Calculated properties

Compound  Symmetry  Case  Functional  Remark  Result
cubic gallium arsenide  F4̄3m, No. 216  O interstitial at the As-core 30° Shockley partial dislocation, Burgers vector 1/6⟨112⟩, line along ⟨110⟩, glide plane (111), core structure: glide set, with its core atoms paired along the line, one defect per 16.0 Å of line  HSE06 on r²SCAN geometries  not checked against measurements  most stable charge state at the dislocation core with the Fermi level at mid-gap 0.00 e; most stable charge state in the bulk with the Fermi level at mid-gap 0.00 e; charge transition level ε(0/-2) at the dislocation core, relative to the bulk VBM 0.78 eV; charge transition level ε(0/-2) in the bulk, relative to the VBM 1.26 eV
cubic silicon  Fd3̄m, No. 227  Lomer edge dislocation with an Hf interstitial, Burgers vector 1/2⟨110⟩, line along ⟨110⟩, glide plane (001), core structure: 5/7 ring, one defect per 15.4 Å of line  HSE06 on r²SCAN geometries  not checked against measurements; the crystal between the cell's cores is strongly sheared  most stable charge state at the dislocation core with the Fermi level at mid-gap 0.00 e; most stable charge state in the bulk with the Fermi level at mid-gap 1 e; charge transition level ε(+1/0) at the dislocation core, relative to the bulk VBM 0.33 eV; charge transition level ε(+3/+2) in the bulk, relative to the VBM 0.07 eV; charge transition level ε(+2/+1) in the bulk, relative to the VBM 0.25 eV; charge transition level ε(+1/0) in the bulk, relative to the VBM 0.95 eV